Compound  Space group  Theory  Remark  Formation enthalpy [eV/atom]  measured
Bi$_{2}$MnTe$_{4}$  No. 166  rev-vdW-DF2  -  -0.2  -
PbGe$_{3}$  No. 160  DFT (PBE)  -  0.2  -
Ti$_{2}$AgLaO$_{6}$  No. 123  DFT (PBE)  -  -2.7  -
GaMg$_{3}$C  No. 221  PET-MAD-S 1.6 (machine-learned potential)  -  0.1  -
MgZnAl4O8  F-43m  DFT (PBEsol)  -  -2.9  -
TiPbO$_{2}$Te  No. 123  SevenNet-0 (machine-learned potential)  -  -1.2  -
Sc2Ge2Se5  P-3m1  rev-vdW-DF2  -  -1.0  -
CoRuMoW  No. 47  DFT (PBEsol)  -  0.0  -
InBNBi  No. 8  PET-OMat-S (machine-learned potential)  doubtful: it includes the strain energy of another functional's geometry  0.4  -
GaZn$_{3}$Ni$_{3}$As  No. 38  DFT (PBEsol)  -  -0.1  -
Bi2O2Te  I4/mmm  DFT (LDA)  -  -1.1  -
Zn2SSe  P4/nmm  optB86b-vdW  doubtful: it includes the strain energy of another functional's geometry  -0.5  -
Cu2SiO4  I-42m  DFT (PBEsol)  not the ground state; doubtful  -1.4  -
WZr$_{3}$O$_{8}$  No. 1  DFT (PBE)  -  -2.9  -
Sr2RuSnO6  P4/mmm  MACE-MPA-0 (machine-learned potential)  -  -2.1  -
ordered Nb$_{0.5}$Ta$_{0.5}$VSi$_{2}$  No. 47  rSCAN  doubtful: it includes the strain energy of another functional's geometry  -0.3  -
AlGaInP$_{3}$  No. 156  DFT (LDA)  doubtful: it includes the strain energy of another functional's geometry  -0.4  -
Al$_{2}$Nb$_{3}$Ti$_{3}$C$_{4}$  No. 156  WC  doubtful: it includes the strain energy of another functional's geometry  -0.8  -
cubic perovskite NiCaH$_{3}$  -  DFT (PBE)  -  -0.5  -
WNbC$_{2}$  No. 187  PET-MAD-S 1.6 (machine-learned potential)  -  -0.3  -
HfTi$_{2}$SrO$_{6}$  No. 123  DFT (PBEsol)  -  -2.8  -
Li3Ru3PdO8  R-3m  SCAN  doubtful: it includes the strain energy of another functional's geometry  -1.3  -
InGaO$_{3}$  No. 148  DFT (r2SCAN)  -  -2.0  -
ordered In$_{0.125}$Ga$_{0.875}$P$_{0.625}$As$_{0.375}$  No. 8  DFT (r2SCAN)  doubtful: it includes the strain energy of another functional's geometry  -0.5  -
SnMgN$_{2}$  No. 156  PBE+D3(BJ)  -  -0.4  -
Co$_{3}$TeO$_{6}$  No. 146  DFT (PBEsol)  not the ground state  -0.8  -
HgPbSSe  P3m1  PET-OMAD-S (machine-learned potential)  -  -0.2  -
AuNi$_{3}$  No. 225  PW91  doubtful: it includes the strain energy of another functional's geometry  0.2  -
ordered Ta$_{0.5}$Nb$_{0.5}$N  No. 174  PET-OMat-S (machine-learned potential)  -  -1.1  -
o-P$_{2}$O$_{5}$  -  PBE+D3  -  -1.8  formation enthalpy -3096 kJ/mol for P4O10 (orthorhombic, 298 K)
PdPtSi  No. 38  PET-MAD-S 1.6 (machine-learned potential)  -  -0.7  -
AlN  Fm-3m  rSCAN  -  -1.5  AlN (hexagonal, P63mc): formation enthalpy -318 kJ/mol (298 K)